- ScCoAl5 in P4/mmm: DFT-PBE magnetic moment 0.00 Bohr magnetons per atom
- AgCuO2 in C2/m: r2SCAN+rVV10 magnetic moment 0.00 Bohr magnetons per atom
- CGe6Y10 in P-31m, #162: DFT-r2SCAN magnetic moment 0.00 Bohr magnetons per atom
- MoP2V in P-6m2, #187: DFT-PBEsol magnetic moment 0.00 Bohr magnetons per atom
- Rh2AlGe2 in P-3m1: DFT-r2SCAN magnetic moment 0.00 Bohr magnetons per atom
- α-MgPd3 in I4/mmm: DFT-r2SCAN magnetic moment 0.00 Bohr magnetons per atom
- NaGa2Al2 in P-3m1: DFT-r2SCAN magnetic moment 0.00 Bohr magnetons per atom
- RuBi4I2 in I4/m: rev-vdW-DF2 magnetic moment 0.00 Bohr magnetons per atom
- Er3Tl in Pm-3m, #221: DFT-r2SCAN (remark: 4f moments left out) magnetic moment 0.40 Bohr magnetons per atom
- C2O10SY2 in P2_12_12, #18: DFT-r2SCAN magnetic moment 0.00 Bohr magnetons per atom
- CaTe2 in Pa-3, #205: r2SCAN+rVV10 magnetic moment 0.00 Bohr magnetons per atom
- As2GeS6Tl2 in P-3, #147: rev-vdW-DF2 magnetic moment 0.00 Bohr magnetons per atom